Computed values

Formula	Case	Functional	Remark	Result
the reaction Zr(N(CH3)2)2* + H* → Zr(N(CH3)2)* + HN(CH3)2* on Si-terminated ZrSi2(021) (axes c < a < b)	-	harmonic transition-state theory on r2SCAN+rVV10//rev-vdW-DF2	the same calculation in rev-vdW-DF2 missed its lab check on barriers; the saddle is only one stage's, and another may be higher; DFT didn't follow the whole path	log10 of the forward reaction rate per site in s⁻¹ at unit coverages and 200 °C 0.8; log10 of the forward reaction rate per site in s⁻¹ at unit coverages and 300 °C 3.0; log10 of the forward reaction rate per site in s⁻¹ at unit coverages and 400 °C 4.6; log10(k_rev/s⁻¹) at 300 °C, per site at unit coverages 8.0
the reaction PhEt* + O* → cyclo[C(CHCH3)CHCHCHCHCH]* + OH* on Ru(0001)	PhEt: ethylbenzene	harmonic transition-state theory on rev-vdW-DF2	this method missed its lab check on barriers; a lower path, on which other bonds change too, may exist	log10 of the forward reaction rate per site in s⁻¹ at unit coverages and 200 °C -1.4; log10 of the forward reaction rate per site in s⁻¹ at unit coverages and 300 °C 1.1; log10 of the forward reaction rate per site in s⁻¹ at unit coverages and 400 °C 2.8; log10(k_rev/s⁻¹) at 300 °C, per site at unit coverages 2.3
SiCl3CH3* → SiCl2CH3* + Cl* on Ru/Si-terminated RuSi(110) with the CsCl structure	-	harmonic transition-state theory on optB88-vdW//rev-vdW-DF2	the same calculation in rev-vdW-DF2 missed its lab check on barriers; DFT didn't follow the whole path	log10(k1/s⁻¹), forward step, T = 200 °C 4.4; log10(k1/s⁻¹), forward step, T = 300 °C 5.7; log10(k1/s⁻¹), forward step, T = 400 °C 6.6; log10(k_rev/s⁻¹) at 300 °C, per site at unit coverages -0.7; common logarithm of the reaction probability per molecule striking the surface from the gas at 300 °C -6.2
the reaction SiH2I* → SiH2* + I* on Mo(110)	-	harmonic transition-state theory on rev-vdW-DF2	this method missed its lab check on barriers; the saddle is mainly another motion than the bond's breaking	log10(k1/s⁻¹), forward step, T = 200 °C 8.9; log10(k1/s⁻¹), forward step, T = 300 °C 9.4; log10(k1/s⁻¹), forward step, T = 400 °C 9.8; log10(k_rev/s⁻¹) at 300 °C, per site at unit coverages -4.1
the reaction P2* → 2 P* on Si-terminated CoSi2(111)	-	harmonic transition-state theory on RPBE//rev-vdW-DF2	the saddle has no imaginary mode on a rigid slab	log10(k1/s⁻¹), forward step, T = 200 °C 8.6; log10(k1/s⁻¹), forward step, T = 300 °C 9.3; log10(k1/s⁻¹), forward step, T = 400 °C 9.8; log10(k_rev/s⁻¹) at 300 °C, per site at unit coverages 11.6
AlH2(N(CH3)3)* → AlH(N(CH3)3)* + H* on Al/Sc-terminated Al3Sc(111)	-	harmonic transition-state theory on optB88-vdW//rev-vdW-DF2	the same calculation in rev-vdW-DF2 missed its lab check on barriers	log10(k1/s⁻¹), forward step, T = 200 °C 8.8; log10(k1/s⁻¹), forward step, T = 300 °C 9.5; log10(k1/s⁻¹), forward step, T = 400 °C 10.0; log10(k_rev/s⁻¹) at 300 °C, per site at unit coverages 9.6
Cl loss from SiClCH3* to give SiCH3* and Cl* on Si-terminated C49-TiSi2(021) (a axis shortest, b axis longest)	-	harmonic transition-state theory on r2SCAN+rVV10//rev-vdW-DF2	the same calculation in rev-vdW-DF2 missed its lab check on barriers	log10(k1/s⁻¹), forward step, T = 200 °C 8.6; log10(k1/s⁻¹), forward step, T = 300 °C 9.3; log10(k1/s⁻¹), forward step, T = 400 °C 9.8; log10(k_rev/s⁻¹) at 300 °C, per site at unit coverages 3.5
reaction Mo(CH3NCH2)(N(CH3)2)* → Mo(N(CH3)2)* + CH3NCH2* on Si-terminated tetragonal MoSi2(112)	-	harmonic transition-state theory on rev-vdW-DF2	this method missed its lab check on barriers	log10(k1/s⁻¹), forward step, T = 200 °C 0.8; log10(k1/s⁻¹), forward step, T = 300 °C 3.1; log10(k1/s⁻¹), forward step, T = 400 °C 4.8; log10(k_rev/s⁻¹) at 300 °C, per site at unit coverages 7.2
the reaction CH3C(C)OH* → CH2C(C)OH* + H* on Ir(211)	-	harmonic transition-state theory on optB88-vdW//rev-vdW-DF2	the same calculation in rev-vdW-DF2 missed its lab check on barriers	log10(k1/s⁻¹), forward step, T = 200 °C 4.9; log10(k1/s⁻¹), forward step, T = 300 °C 6.2; log10(k1/s⁻¹), forward step, T = 400 °C 7.1; log10(k_rev/s⁻¹) at 300 °C, per site at unit coverages 3.9
CH3CH* dissociation to CH2CH* + H* on Ni-terminated δ-Ni2Si(100) (cell axes ordered b < a < c)	-	harmonic transition-state theory on rev-vdW-DF2	this method missed its lab check on barriers	log10(k1/s⁻¹), forward step, T = 200 °C 10.3; log10(k1/s⁻¹), forward step, T = 300 °C 10.7; log10(k1/s⁻¹), forward step, T = 400 °C 11.0; log10(k_rev/s⁻¹) at 300 °C, per site at unit coverages 9.7
reaction ring-C6* → chain-C6* on Al/Rh-terminated RhAl(110)	chain-C6: a chain of bare carbon atoms, ring-C6: a ring of bare carbon atoms	harmonic transition-state theory on RPBE//rev-vdW-DF2	-	log10(k1/s⁻¹), forward step, T = 200 °C 9.1; log10(k1/s⁻¹), forward step, T = 300 °C 9.9; log10(k1/s⁻¹), forward step, T = 400 °C 10.4; 300 °C reverse rate constant, log10(k/s⁻¹) -6.8
the reaction Mo((CH3)3CN)2(N(CH3)2)N* → Mo((CH3)3CN)2(N(CH3)2)* + N* on Mo/N-terminated β-Mo2N(001)	-	harmonic transition-state theory on optB88-vdW//rev-vdW-DF2	the same calculation in rev-vdW-DF2 missed its lab check on barriers; the program warned about an electronic state	log10(k1/s⁻¹), forward step, T = 200 °C 2.8; log10(k1/s⁻¹), forward step, T = 300 °C 4.6; log10(k1/s⁻¹), forward step, T = 400 °C 5.9; log10(k_rev/s⁻¹) at 300 °C, per site at unit coverages 3.3
SiF2N(CH3)2* → SiFN(CH3)2* + F* on the Si-terminated tetragonal WSi2(112) surface	-	harmonic transition-state theory on optB88-vdW//rev-vdW-DF2	the same calculation in rev-vdW-DF2 missed its lab check on barriers	log10(k1/s⁻¹), forward step, T = 200 °C 5.5; log10(k1/s⁻¹), forward step, T = 300 °C 6.8; log10(k1/s⁻¹), forward step, T = 400 °C 7.7
the reaction Ta(CH3O)(NH)* → Ta(CH3O)* + NH* on N-terminated ε-TaN(10-11)	-	harmonic transition-state theory on r2SCAN+rVV10//rev-vdW-DF2	the same calculation in rev-vdW-DF2 missed its lab check on barriers; the saddle has no imaginary mode on a rigid slab	log10(k1/s⁻¹), forward step, T = 200 °C 3.6; log10(k1/s⁻¹), forward step, T = 300 °C 5.2; log10(k1/s⁻¹), forward step, T = 400 °C 6.3; log10(k_rev/s⁻¹) at 300 °C, per site at unit coverages 7.4
elementary step Nb(CH2)(CH3)2Cl2* + * → Nb(CH3)2Cl2* + CH2* on Si-terminated NbSi2(10-12)	-	harmonic transition-state theory on r2SCAN+rVV10//rev-vdW-DF2	the same calculation in rev-vdW-DF2 missed its lab check on barriers; a bond is so stretched that an adsorbate may be little more than its pieces; the barrier may be far too high, as the path may not begin at the reactant's lowest pose	log10(k1/s⁻¹), forward step, T = 200 °C -1.9; log10(k1/s⁻¹), forward step, T = 300 °C 0.7; log10(k1/s⁻¹), forward step, T = 400 °C 2.5
reaction Al(CH3)3* → Al(CH3)2* + CH3* on Al/Ni-terminated NiAl(110) precovered with 2.4 acac per nm²	1.64 nm² cell, acac: acetylacetonate	harmonic transition-state theory on RPBE//rev-vdW-DF2	may be too fast, as any rise to the separated fragments isn't counted; the reactant is unbound in this method, so this means little	log10(k1/s⁻¹), forward step, T = 200 °C 10.6; log10(k1/s⁻¹), forward step, T = 300 °C 11.1; log10(k1/s⁻¹), forward step, T = 400 °C 11.4
decomposition of adsorbed BHOCH(CH2N(CH3)2)(CH3) to adsorbed 1-dimethylamino-2-propoxide and adsorbed BH on Ni(111)	dmap: 1-dimethylamino-2-propoxide	harmonic transition-state theory on rev-vdW-DF2	this method missed its lab check on barriers	log10(k1/s⁻¹), forward step, T = 200 °C -1.6; log10(k1/s⁻¹), forward step, T = 300 °C 0.9; log10(k1/s⁻¹), forward step, T = 400 °C 2.7; log10(k_rev/s⁻¹) at 300 °C, per site at unit coverages 6.2
elementary step Al(CH3O)(CH3)2* + * → Al(CH3)2* + CH3O* on Al-terminated Al3Ta(110)	-	harmonic transition-state theory on rev-vdW-DF2	this method missed its lab check on barriers	log10(k1/s⁻¹), forward step, T = 200 °C 4.5; log10(k1/s⁻¹), forward step, T = 300 °C 5.9; log10(k1/s⁻¹), forward step, T = 400 °C 6.9; log10(k_rev/s⁻¹) at 300 °C, per site at unit coverages 10.1; common logarithm of the reaction probability per molecule striking the surface from the gas at 300 °C 0.0
surface step RhH(CO)2* + H* → Rh(CO)2* + H2* on the (111) face of rhodium	-	harmonic transition-state theory on RPBE//rev-vdW-DF2	the barrier may be too low, as DFT didn't follow the whole path	log10 of the forward reaction rate per site in s⁻¹ at unit coverages and 200 °C 8.6; log10 of the forward reaction rate per site in s⁻¹ at unit coverages and 300 °C 9.9; log10 of the forward reaction rate per site in s⁻¹ at unit coverages and 400 °C 10.8; log10(k_rev/s⁻¹) at 300 °C, per site at unit coverages 12.5
reaction NiCp(NO)* + H* → Ni(NO)* + CpH* on Ni/Si-terminated NiSi(111)	-	harmonic transition-state theory on optB88-vdW//rev-vdW-DF2	the same calculation in rev-vdW-DF2 missed its lab check on barriers; the path may rise further; a lower path, on which other bonds change too, may exist; only an estimate, as no saddle converged; further bonds break past the saddle	log10 of the forward reaction rate per site in s⁻¹ at unit coverages and 200 °C -4.9; log10 of the forward reaction rate per site in s⁻¹ at unit coverages and 300 °C -1.7; log10 of the forward reaction rate per site in s⁻¹ at unit coverages and 400 °C 0.5; log10(k_rev/s⁻¹) at 300 °C, per site at unit coverages -0.5
the reaction CH2C(O)CHC(O)CHO* + O* → CH2C(O)CHC(O)CO* + OH* on Cu(111)	-	harmonic transition-state theory on r2SCAN+rVV10//rev-vdW-DF2	the same calculation in rev-vdW-DF2 missed its lab check on barriers	log10 of the forward reaction rate per site in s⁻¹ at unit coverages and 200 °C 1.8; log10 of the forward reaction rate per site in s⁻¹ at unit coverages and 300 °C 3.9; log10 of the forward reaction rate per site in s⁻¹ at unit coverages and 400 °C 5.4; log10(k_rev/s⁻¹) at 300 °C, per site at unit coverages 4.4
decomposition of adsorbed Ni(CH3N(CH3)CH2C(CH3)O) to an adsorbed Ni atom and adsorbed CH3N(CH3)CH2C(CH3)O on the Si-terminated (111) surface of NiSi2	-	harmonic transition-state theory on r2SCAN+rVV10//rev-vdW-DF2	the same calculation in rev-vdW-DF2 missed its lab check on barriers; the surface itself rearranges; an earlier saddle may be higher	log10(k1/s⁻¹), forward step, T = 200 °C 6.1; log10(k1/s⁻¹), forward step, T = 300 °C 7.4; log10(k1/s⁻¹), forward step, T = 400 °C 8.2; log10(k_rev/s⁻¹) at 300 °C, per site at unit coverages 7.9
CH3C(ads) → CH2C(ads) + H(ads) on Al-terminated RuAl(100)	-	harmonic transition-state theory on rev-vdW-DF2	this method missed its lab check on barriers	log10(k1/s⁻¹), forward step, T = 200 °C 6.6; log10(k1/s⁻¹), forward step, T = 300 °C 7.7; log10(k1/s⁻¹), forward step, T = 400 °C 8.5; log10(k_rev/s⁻¹) at 300 °C, per site at unit coverages 8.3
reaction Ir(CH3C(O)CHC(CH2)O)(acac)2* → Ir(acac)2* + CH3C(O)CHC(CH2)O* on Al/Ir-terminated IrAl(110)	acac: acetylacetonate	harmonic transition-state theory on rev-vdW-DF2	this method missed its lab check on barriers; the barrier may be far too high, as the path may not begin at the reactant's lowest pose; only an estimate, as no saddle converged	log10(k1/s⁻¹), forward step, T = 200 °C 10.7; log10(k1/s⁻¹), forward step, T = 300 °C 11.8; log10(k1/s⁻¹), forward step, T = 400 °C 12.5; log10(k_rev/s⁻¹) at 300 °C, per site at unit coverages 1.7